Simulation summary

SevenNet-0+D3(BJ) (machine-learned potential) gives Sn₄HfS₄Se₆ (P3m1, #156) (+2% (0001) biaxial strain) a mean atomic volume of 24 Å³/atom.